Simulation summary

compound; space group; system; method; remark; result
low-density amorphous InGaZnO4 (4.75 g/cm³); -; "O atom (neighbours Zn at 2.01 Å (which has 4 O), In at 2.07 Å (6 O), In at 2.16 Å (4 O); 3.63 Å from the defect) at an O vacancy holding one H (charge 0; as H on metal; the missing O was bonded to 3 In; nearest metals In at 2.3 Å, In at 2.3 Å, In at 3.0 Å, Zn at 3.2 Å and Ga at 3.2 Å)"; HSE06 on r2SCAN geometries; "not checked against measurements; a learned potential made the glass; this form is never the stable one in HSE06"; "isotropic ¹⁷O hyperfine coupling -72.0 MHz; principal ¹⁷O hyperfine value (smallest in size) -55.0 MHz; principal ¹⁷O hyperfine value (middle in size) -55.0 MHz; principal ¹⁷O hyperfine value (largest in size) -106 MHz"
zinc-blende indium(III) phosphide; -; C interstitial, in the energetically most favorable arrangement on its migration route; r2SCAN; this method missed its lab check; "lowest principal value of the elastic dipole (positive if it expands the crystal) (charge 0) 2.3 eV; middle principal value of the elastic dipole (positive if it expands the crystal) (charge 0) 7.3 eV; highest principal value of the elastic dipole (positive if it expands the crystal) (charge 0) 10.6 eV"
Si2Cl6 adsorbed on a silicon-terminated Mo3Si(110) slab precovered with 5.2 iodine atoms per nm²; -; in-plane cell area 1.35 nm²; RPBE//rev-vdW-DF2; "the same calculation in rev-vdW-DF2 missed its lab check on clean surfaces; it binds differently on the clean surface"; change in adsorption energy from the clean surface (positive if weaker) -0.55 eV
perovskite PbTiO3; -; (110) film at -2% biaxial strain, space group Pm, pseudocubic axes a ≤ b, single domain at 0 K and fixed strain; r2SCAN+rVV10 with PBEsol's Born charges and ε∞; "this method missed its lab check; the cell is polar, so this may be a frozen ferroelectric's response"; "permittivity between fields of ±1 MV/cm (normal to the film) 67.7; polarization induced by 1 MV/cm (normal to the film, in the stiffer sense) 4.96 μC/cm²; energy density stored at 1 MV/cm (normal to the film, in the stiffer sense) 2.37 J/cm³"
hexagonal tantalum disilicide; P6_222; interstitial N diffusion, fast-diffusion direction, which lies in the (001) plane, NH3/H2 atmosphere at 1 bar per gas, dilute-limit model excluding compound formation; r2SCAN + harmonic transition-state theory; "not checked against measurements; a lower path may have been missed"; "log10 of the permeability in atoms/(m s) (100 °C) -22.7; log10 of the permeability in atoms/(m s) (400 °C) -2.2; log10 of the permeability in atoms/(m s) (800 °C) 7.6"
amorphous ZrO2; -; one triplet O2 molecule; r2SCAN on r2SCAN+rVV10 geometries; "not checked against measurements; a learned potential made the glass; the search can miss sites where the gas takes an electron or reacts; for the intact gas, which may also react with the glass; in some cells the gas reacts beyond the saddle, or a lower path may be missing, or the gas is partly an ion, which semilocal DFT favours, or some of the gas's spin passes to the glass, or a structure isn't fully relaxed, or the top is approximate, as no saddle converged, or one of the path's saddles is unconfirmed, so the barrier may be too low"; "barrier to permeation (highest point of the easiest path through the glass, relative to the free gas, median over 5 cells) 4.37 eV; barrier to diffusion (highest point of the easiest path through the glass, relative to the lowest site, median over 5 cells) 3.24 eV"
zircon-type ZrSiO4; -; La–H defect pair (La(Zr)–H(i)), ground-state structure at each charge state q; DD-r2SCAN; not checked against measurements; "relaxation volume (charge 0) 18.9 Å³; slope of the formation energy with tensile biaxial strain in the (001) plane (charge 0) -405 meV/%; slope of the formation energy with tensile strain under uniaxial stress along [100] (charge 0, minimum over orientations) -228 meV/%; slope of the formation energy with tensile strain under uniaxial stress along [100] (charge 0, maximum over orientations) -157 meV/%"
HfO2 (monoclinic, (001) orientation) on SiO2 (amorphous); -; "O vacancy (charge +1; spin moment 1 μB; 0.7 Å into the monoclinic HfO2 from the interface; nearest its centre are Hf at 1.9 Å, Hf at 1.9 Å and O at 2.3 Å) in a stack"; PBEsol on HSE06 geometries; "atoms' shifts narrowly missed their lab check; one small model of the interface"; "initial-state O 1s binding-energy shift caused by the defect (one atom 3.4 Å from the defect's centre) 0.31 eV; initial-state O 1s binding-energy shift caused by the defect (one atom 3.6 Å from the defect's centre) 0.37 eV; initial-state Hf 4f binding-energy shift caused by the defect (one atom 3.7 Å from the defect's centre) 0.30 eV"
GaN(10-10), with one NH2 on each top Ga and one H on each top N, after replacing 4.1 NH2 per nm² by F; -; 0.99 nm² cell; HSE06//r2SCAN+rVV10; -; shift of the vacuum level from the unmodified surface (against the potential deep in the slab) 1.56 eV
polar orthorhombic (Pca21) HfO2 with In on 6.25% of the cation sites and compensating vacancies on 1.56% of the O sites; -; (001) film at +2% biaxial strain, one quasi-random Hf30In2O63 cell, lowest unconstrained path found for polarization reversal in 32 formula units; r2SCAN+rVV10; -; "volume per cation site (at the transition state) 34.52 Å³; computed band gap (at the transition state) 3.75 eV"
excess Ir atom in non-crystalline Hf2Si2O5N2; -; net charge +1, Fermi energy at midgap, cell average over ground-state sites; PBEsol on r2SCAN geometries; "not checked against measurements; a learned potential made the glass"; "solution energy (against bulk Ir) 2.88 eV; solution energy (against a free Ir atom) -5.49 eV"
metathesis reaction TaI5 + TiCl4 → TaClI4 + TiCl3I in the gas phase; -; -; ωB97X-D3(BJ); -; "transition-state entropy at 298 K and 1 bar (relative to the separated reactants, singlet path, step 1 of 2) -164.9 J/(mol K); zero-point contribution to the transition-state enthalpy (relative to the separated reactants, singlet path, step 1 of 2) 1.1 kJ/mol"
GeH4 adsorbed on α-cristobalite SiO2(101) with 4.9 F per nm²; -; coverage 0.61 per nm², intact; rev-vdW-DF2//r2SCAN+rVV10; not checked against measurements; adsorption energy (negative if bound) -0.17 eV
ZrO2 (polar orthorhombic Pca2₁) doped with In on 6.25% of the cation sublattice and charge-balanced by vacancies on 1.56% of O sites; -; (001) film under -2% biaxial strain, one quasirandom Zr30In2O63 supercell, lowest of the unconstrained polarization-reversal paths found, 32 f.u. reversed; r2SCAN+rVV10; -; "volume per cation site (at the transition state) 33.12 Å³; computed band gap (at the transition state) 3.98 eV"
Zr–O bond cleavage in Zr(OH)3-OZr(OH)3 (a cluster model of ZrO2) by H3PO4 in aqueous solution; -; microsolvated with 1 extra explicit H₂O, c(etchant) = 1 mol L⁻¹, new group adds to the metal first; ωB97M-V/C-PCM//B3LYP-D4; "this method missed its lab check; includes the metal's uptake of water; the metal may hold too few waters; forms with a further bridge, which can be much lower, were left out"; "Gibbs energy of the fourth transition state relative to the separated reactants (Zr-O breaks, 25 °C) -53.4 kJ/mol; Gibbs energy of the product complex relative to the separated reactants (25 °C) -57.8 kJ/mol"
non-crystalline In-Zn oxide of metal composition In:Zn = 1:5; -; 60 Zn atoms, quenched sample no. 5, free of defects; r2SCAN; "not checked against measurements; a learned potential made the glass"; "mean initial-state Zn 1s binding-energy shift (of the 52 bonded to 4 O, relative to the mean of all) 0.03 eV; mean initial-state Zn 1s binding-energy shift (of the 8 bonded to 5 O, relative to the mean of all) -0.18 eV"
α-Al2O3; R-3c; Hf on Al's site next to Si on Al's site, charge +1, spin 1/2, about C3 symmetry, nucleus: O with 1 Si at 1.68 Å and 3 Al at 1.91 to 2.10 Å, 1.68 Å from the atom with the most spin, mean of 3 alike; HSE06; this charge is never the stable one; net p spin on the atom (in its PAW sphere) 0.017 electrons
amorphous oxide with a metal composition of In:Ga:Zn = 2:3:1; -; "In atom (neighbours O at 2.07, 2.19, 2.24, 2.29, 2.48 and 2.63 Å; H at 1.91 Å; nearest metal Ga at 3.20 Å; 1.91 Å from the defect) at an O vacancy holding one H (charge +1; as H on metal; the missing O was bonded to 3 In and 1 Ga; nearest metals In at 2.3 Å, In at 2.4 Å, Ga at 2.4 Å, In at 2.5 Å and Ga at 2.8 Å)"; r2SCAN; "such values missed their lab check, which had only other elements; a learned potential made the glass; the sign means little, as η is near 1"; "quadrupole coupling C_Q of ¹¹⁵In -208 MHz; field-gradient asymmetry η 0.93"
aqueous conversion of [Sr(C3H3O4)(H2O)6]⁺ (dodecahedral, singlet, ligand bound by 2 carboxyl O, protonated at carboxyl O) to [Sr(C3H3O4)(H2O)5]⁺ (pentagonal bipyramidal, singlet, ligand bound by 2 carboxyl O, protonated at carboxyl O); -; "balanced by liquid water; ligand, in any protonation state: malonate"; LC-ωPBE-D3(BJ)/SMD//B3LYP-D4 with no outer waters; not checked against measurements; standard Gibbs energy change at 25 °C 1.8 kJ/mol
Nb(110) at a terrace loading of 3.3 F/nm²; -; etch step *NbF + *F → NbF2(g) (the Nb is an adatom, and takes F from the terrace), surface area of 1.23 nm² per cell; r2SCAN+rVV10; not checked against measurements; reaction energy (to the adsorbed products, before desorption) -0.34 eV
non-crystalline In-Ga oxide of metal composition In:Ga = 1:5; -; "O atom (neighbours Ga at 1.89 Å (which has 3 O), Ga at 1.90 Å (5 O), Ga at 1.93 Å (5 O); 2.57 Å from the defect) at an O vacancy with one H 2.1 Å away (charge 0; as H on metal; the missing O was bonded to 3 Ga; the metals nearest to the vacant site are Ga at 1.7 Å, Ga at 2.2 Å, Ga at 2.4 Å, Ga at 3.2 Å and Ga at 3.4 Å)"; HSE06 on r2SCAN geometries; "a learned potential made the glass; this form is never the stable one in HSE06"; "net s spin on the atom (in its PAW sphere) 0.008 electrons; net p spin on the atom (in its PAW sphere) 0.064 electrons"
N dangling bond bonded to two Si, close to the interface of Si3N4 on polar Al0.25Ga0.75N faces; -; interface 2 between Al0.25Ga0.75N (N face, (000-1)) and amorphous Si3N4, 4.6 Å into the Si3N4; HISS; "one site in one model; the same calculation in HSE06 missed its lab check"; transition level above valence band of Al0.25Ga0.75N (0/-1) 2.03 eV
reaction in which H2O2 oxidises the Ge–Ge bond of the germanium model fragment Ge(OH)2F-GeH3 in an aqueous medium; -; explicit solvation by 3 extra waters, 1 molar etchant, oxidation in more than one elementary step; ωB97M-V/SMD//B3LYP-D4; this method missed its lab check; "electronic energy of the reactant complex relative to the separated reactants -41.0 kJ/mol; electronic energy of the first transition state relative to the separated reactants (Ge-O forms and H transfer) -9.5 kJ/mol; electronic energy of the intermediate relative to the separated reactants (adduct) -13.2 kJ/mol; electronic energy of the second transition state relative to the separated reactants (Ge-O forms, Ge-Ge breaks, O-O breaks and H transfer) 51.2 kJ/mol; electronic energy of the product complex relative to the separated reactants -402.1 kJ/mol"
4H-silicon carbide; P6_3mc; As–Mg defect pair (As(Si)–Mg(Si)), 4H polytype, charge 0, spin 1/2, on the quasi-cubic site of Si and the quasi-cubic site of Si, about C1 symmetry, nucleus: Si with 4 C at 1.85 to 1.89 Å, 1.85 Å from the atom with the most spin, the higher in isotropic coupling's size of 2 such; HSE06; the isotropic part lacks core polarization; "principal ²⁹Si hyperfine value (smallest in size) 29.7 MHz; principal ²⁹Si hyperfine value (middle in size) 29.9 MHz; principal ²⁹Si hyperfine value (largest in size) 31.4 MHz"